Simulation summary

- 4H-SiC (space group P63mc), nearest-neighbor C_i–Sc_Si pair, 4H polytype, charge 0, spin 1/2, on the quasi-cubic site of Si, about Cs symmetry, nucleus: C with 4 Si at 1.86 to 1.91 Å, 3.49 Å from the atom with the most spin: DD-PBE0 on HSE06 geometries carbon-13 contact hyperfine coupling 7.18 MHz, dipolar ¹³C hyperfine coupling constant T (A∥ = a_iso + 2T) 1.84 MHz, net spin within the atom's Voronoi cell 0.015 electrons